Calculated properties

## antimony selenide bromide (SbSeBr) [Pnma]
PET-OMat-S+D3(BJ) (machine-learned potential) results
lowest zone-centre optic mode frequency (negative when imaginary): 22.92 cm⁻¹

## In3Al4P3As4 [R3m]
PET-OMat-S (machine-learned potential) results
lowest zone-centre optic mode frequency (negative when imaginary): 31.78 cm⁻¹

## WSSe, sheet, +2% uniaxial strain in its plane, at right angles to a shortest lattice vector
PET-OMat-S (machine-learned potential) results
lowest zone-centre optic mode frequency (negative when imaginary): 106.6 cm⁻¹

## ordered Sc0.5Ga0.5N [R-3m], same cell size and shape as ScInN2
PBE results
lowest zone-centre optic mode frequency (negative when imaginary): -90.60 cm⁻¹
mean clamped-ion dielectric constant: 10.45
static refractive index n(0) averaged over directions: 3.233

## PbSi5 [P3m1]
PET-OMat-S (machine-learned potential) results
lowest zone-centre optic mode frequency (negative when imaginary): 47.76 cm⁻¹

## 2H-MoTe2 [P63/mmc], -1% biaxial strain in the (0001) plane
LDA results
lowest zone-centre optic mode frequency (negative when imaginary): 26.32 cm⁻¹

## Be3CS [P3m1], (0001)-plane biaxial strain: -3.6%, cell clamped out of plane
PBE+D3(BJ) results
lowest zone-centre optic mode frequency (negative when imaginary): 140.3 cm⁻¹
mean clamped-ion dielectric constant: 8.730

## Heusler TaRu2Al, external pressure of 5 GPa
PBE results
lowest zone-centre optic mode frequency (negative when imaginary): 177.1 cm⁻¹

## ordered Hf0.75Zr0.25O2 [P-42m]
r2SCAN results
lowest zone-centre optic mode frequency (negative when imaginary): 65.20 cm⁻¹
mean clamped-ion dielectric constant: 4.816
static refractive index n(0) averaged over directions: 2.195
birefringence n_∥ − n_⊥ relative to the optic axis: -0.115

## Mg2Bi [P6/mmm]
PBEsol results
lowest zone-centre optic mode frequency (negative when imaginary): -94.55 cm⁻¹

## Mg2AgPt [Fm-3m], external pressure of 8 GPa
PBEsol results
lowest zone-centre optic mode frequency (negative when imaginary): 110.8 cm⁻¹

## magnesium monoxide (MgO) [Pm-3n]
PBE results
lowest zone-centre optic mode frequency (negative when imaginary): 191.9 cm⁻¹
mean clamped-ion dielectric constant: 2.596
static refractive index n(0) averaged over directions: 1.611
birefringence n_∥ − n_⊥ relative to the optic axis: 0.000
observed: MgO (NaCl type, Fm-3m): electronic permittivity 2.95 (infrared reflectivity oscillator fit); MgO (periclase, Fm-3m): refractive index 1.735 (at 589 nm)

## Pb2CaCl6 [I4/mmm]
PET-MAD-S 1.6 (machine-learned potential) results
lowest zone-centre optic mode frequency (negative when imaginary): -38.94 cm⁻¹

## MgBe2P2 [P-3m1]
r2SCAN results
lowest zone-centre optic mode frequency (negative when imaginary): 171.7 cm⁻¹
mean clamped-ion dielectric constant: 8.630
static refractive index n(0) averaged over directions: 2.938
birefringence n_∥ − n_⊥ relative to the optic axis: 0.024

## trigonal tellurium [P3221], -0.8% [11-20] uniaxial strain
PBEsol+D3 results
lowest zone-centre optic mode frequency (negative when imaginary): 70.78 cm⁻¹

## ZrNbC2 [Pmmn]
MACE-MPA-0 (machine-learned potential) results
lowest zone-centre optic mode frequency (negative when imaginary): 135.7 cm⁻¹

## ordered SnS0.5Se0.5 [R-3m], external pressure of 0.5 GPa
PBEsol results
lowest zone-centre optic mode frequency (negative when imaginary): 44.72 cm⁻¹

## ordered W0.5Mo0.5S2 [P-6m2], -2% equibiaxial strain in (0001)
PBE+D3(BJ) results
lowest zone-centre optic mode frequency (negative when imaginary): 34.51 cm⁻¹
mean clamped-ion dielectric constant: 12.06
static refractive index n(0) averaged over directions: 3.473

## CdMnSb2 [P4/nmm]
PET-OMat-S (machine-learned potential) results
lowest zone-centre optic mode frequency (negative when imaginary): -28.14 cm⁻¹

## ordered AgGa0.5Al0.5S2 [I-4], +1.6% equibiaxial strain in (001)
PET-OMAD-S (machine-learned potential) results
lowest zone-centre optic mode frequency (negative when imaginary): 35.58 cm⁻¹

## NaBaF3 [Pm-3m]
PET-MAD-S 1.6 (machine-learned potential) results
lowest zone-centre optic mode frequency (negative when imaginary): 32.80 cm⁻¹

## CuPt-ordered Ga2PAs [R3m]
PET-OMAD-S (machine-learned potential) results
lowest zone-centre optic mode frequency (negative when imaginary): 64.86 cm⁻¹

## ThPt3 [Pm-3m]
LDA results
lowest zone-centre optic mode frequency (negative when imaginary): 98.49 cm⁻¹

## Ti3VSi2Ge2 [Pmmm]
PET-OMAD-S (machine-learned potential) results
lowest zone-centre optic mode frequency (negative when imaginary): -62.06 cm⁻¹

## AgIn [P4/mmm]
PET-OMat-S (machine-learned potential) results
lowest zone-centre optic mode frequency (negative when imaginary): 74.76 cm⁻¹

## YSc2In2N5 [R3m]
PBE results
lowest zone-centre optic mode frequency (negative when imaginary): 74.38 cm⁻¹

## Li2TaSbO6 [P4/m]
PET-OMat-S (machine-learned potential) results
lowest zone-centre optic mode frequency (negative when imaginary): -181.9 cm⁻¹

## cubic perovskite strontium titanium trioxide, [110]–[001] shear strain: +2.25%
r2SCAN results
lowest zone-centre optic mode frequency (negative when imaginary): -42.15 cm⁻¹

## nickel monosilicide (NiSi) [Pmmn]
PBEsol results
lowest zone-centre optic mode frequency (negative when imaginary): 181.0 cm⁻¹

## WGe2 [I4/mmm], at 3 GPa
PBEsol results
lowest zone-centre optic mode frequency (negative when imaginary): 177.7 cm⁻¹

## ScTaInC [P63mc]
PET-OMAD-S (machine-learned potential) results
lowest zone-centre optic mode frequency (negative when imaginary): 49.16 cm⁻¹

## wurtzite beryllium monosulfide
PBEsol results
lowest zone-centre optic mode frequency (negative when imaginary): 156.9 cm⁻¹
mean clamped-ion dielectric constant: 5.408
static refractive index n(0) averaged over directions: 2.326
birefringence n_∥ − n_⊥ relative to the optic axis: 0.027